Computed values

DFT-PBEsol gives Mn2Al3Ga3 (C222) (remark: doubtful: two programs disagree under PBEsol) a mixing enthalpy with respect to I4/mmm MnAl₃ and I4/mmm MnGa₃ of -21.06 meV per atom, a Poisson's ratio (Hill) of 0.264 and a polycrystalline longitudinal sound velocity of 5.799 km s⁻¹. BLYP predicts that Mn₂Al₅Ga (Cmmm) (remark: doubtful: it includes the strain energy of another functional's geometry) has a mixing enthalpy with respect to I4/mmm MnAl₃ and I4/mmm MnGa₃ of 1.904 meV per atom.